Calculated properties

| Crystal | Symmetry | Theory | Compression modulus [GPa] |
|---|---|---|---|
| HfTi2Cu2NiAl3 | Amm2 | DFT (PBEsol) | 143 |
| Cu2In2TeS3 | C2 | PET-OMAD-S (machine-learned potential) | 65 |
| HfTa4NbC6 | P3m1 | PET-MAD-S 1.6 (machine-learned potential) | 253 |
| Hg3SSe2 | Cc | BEEF-vdW | 39 |
| Ti4InC2P | P-6m2 | PET-OMat-S (machine-learned potential) | 140 |
| AgHg2Cu3 | P-3m1 | HSE06 hybrid DFT | 96 |
| Sc3Hf2ZrIr6 | C2/m | PET-MAD-S 1.6 (machine-learned potential) | 168 |
| Y2GaC | R-3m | PET-OMat-S (machine-learned potential) | 65 |
| ordered Cd0.25Hg0.5Zn0.25S0.75Se0.25 | Pm | DFT (PBEsol) | 61 |
| Al3N2P | Imm2 | PET-OMat-S (machine-learned potential) | 137 |
| BaYTe2F | P4/mmm | PET-MAD-S 1.6+D3(BJ) (machine-learned potential) | 51 |
| TaRh2Al3 | P4mm | MACE-MPA-0 (machine-learned potential) | 178 |